When CS₂ (space group No. 64) (at 1.5 GPa) is calculated with DFT (LDA), the reciprocal of the direction-averaged inverse hole effective mass is 0.772 m_0.